Crystal, System, Theory, Remark, "Segregation energy from the W lattice interior, most stable bulk site as reference (negative = stable segregation) [eV]"
O diffusion along the coherent interface of W(001) with TiN(001), "matched at 1:1 surface cells, rotated by 0°, TiN strained by 5.9% and 5.9%", RPBE, the same calculation in r2SCAN missed its lab check; an idealized interface, -1.46
Si diffusion along the Σ3(112)[1-10] symmetric tilt GB in bcc W, -, RPBE, the same calculation in r2SCAN missed its lab check, -0.36